Simulation summary

CaCo3V4O12 in Im-3, #204, N at the O position, 1 in 24 / r2SCAN / density of states within about 0.4 eV of the Fermi level 0.312 states/eV per atom / spin polarisation near the Fermi level 89.22 % / net spin moment of the cell 25 μB
Ga8Sn in I4/mmm, #139 / PBEsol / density of states within about 0.2 eV of the Fermi level 0.385 states/eV per atom
ZrTaSn2Se8 in P2/m, #10, neutral Zr interstitial, 36-atom cell / OFR2 / density of states within about 0.4 eV of the Fermi level 0.322 states/eV per atom
Hf4GaSnN2 in P-6m2, #187, Nb at the Hf position (site 2 of 2), 1 in 16 / r2SCAN / density of states within about 0.4 eV of the Fermi level 0.357 states/eV per atom